formula  space group  system  method  remark  result
Ti2PdIn  P4/mmm  neutral Pd vacancy, 32-atom cell, from the pure elements  r²SCAN+SOC  -  formation energy 2.6 eV
Ir4NbSn7  Immm  close pair  optB88-vdW  doubtful: it includes the strain energy of another functional's geometry  pair binding energy (negative = bound) 0.091 eV
(10-10)-oriented intermetallic Sc<sub>3</sub>Pd<sub>2</sub>Zn<sub>3</sub> surface  P-62m  17.9 Å thick film  DFT (r2SCAN)  -  surface energy γ 1.6 J/m^2
(110)-oriented intermetallic TiTa<sub>2</sub>Nb<sub>2</sub> surface  C2/m  13.0 Å thick film  r²SCAN+SOC  -  surface energy γ 2.6 J/m^2
intermetallic Y<sub>3</sub>Pt<sub>2</sub>Ni  -  (110) thin film, thickness ≈ 12 Å, indexed as {110} in the underlying cubic cell, Au substituted for the outermost Pt  vdW-DF-cx  doubtful  work function Φ 2.7 eV
Cu<sub>2</sub>HgGeSe<sub>3</sub>Te  Cm  -  HSE12s  -  density of states within about 0.4 eV of the Fermi energy 0.016 states/eV per atom
Tl<sub>2</sub>TiO<sub>3</sub> (thallium titanium oxide)  Pnma  (100) slab, 6.3 Å thick film  DFT (r2SCAN)  -  E<sub>vac</sub> − E<sub>CBM</sub> 2.3 eV
Y<sub>3</sub>ScO<sub>6</sub> (yttrium scandium oxide)  Cmc2<sub>1</sub>  V<sub>Sc</sub><sup>0</sup>, 40-site supercell  TM  -  calculated width of the largest electronic gap close to E<sub>F</sub> 3.471 eV; calculated E<sub>LUMO</sub> − E<sub>HOMO</sub> 0.346 eV
InAlSe<sub>2</sub> (indium aluminum selenide)  I4/mcm  P<sub>Se</sub>, 1-in-16 replacement  DFT (r2SCAN)  -  ΔE<sub>sub</sub> 1.7 eV
CrIr2Ru3  Amm2  -  DFT (PBEsol)  -  density of states within about 0.4 eV of the Fermi energy 0.827 states/eV per atom; ΔE<sub>mix</sub> vs. Amm2 CrRu<sub>5</sub> and Amm2 CrIr<sub>5</sub> -64.81 meV per atom
Ba<sub>3</sub>SrTa<sub>2</sub>O<sub>9</sub> (barium strontium tantalum oxide)  P-3m1  Ni<sub>Ta</sub>, 1-in-4 replacement  optPBE-vdW  -  calculated width of the largest electronic gap close to E<sub>F</sub> 1.850 eV; calculated E<sub>LUMO</sub> − E<sub>HOMO</sub> 0.000 eV
CuMoO<sub>4</sub>-III  P-1  Cl<sub>O</sub> (next to 1 Cu and 2 Mo), 12.5% Cl doping  DFT (r2SCAN)  not the ground state  calculated width of the largest electronic gap close to E<sub>F</sub> 0.884 eV; calculated E<sub>LUMO</sub> − E<sub>HOMO</sub> 0.000 eV
NpP (neptunium phosphide)  Pm-3m  -  hybrid DFT (HSE06)  -  calculated energy band gap 0.0 eV
ZnTe (zinc telluride)  P6<sub>4</sub>22  W<sub>Zn</sub>, 1-in-12 replacement  PET-OMat-S (machine-learned potential)  -  ΔE<sub>sub</sub> 4.3 eV
Ca<sub>3</sub>FeN<sub>3</sub> (calcium iron nitride)  P6<sub>3</sub>/m  Ca<sub>i</sub><sup>0</sup>, 28-atom cell, μ<sub>i</sub> = μ<sub>i</sub>(pure element)  PET-OMat-S (machine-learned potential)  -  formation energy 1.6 eV
A15 Mo<sub>3</sub>Al  -  Sn<sub>Al</sub>, 1-in-8 replacement  r²SCAN+SOC  -  density of states within about 0.4 eV of the Fermi energy 0.448 states/eV per atom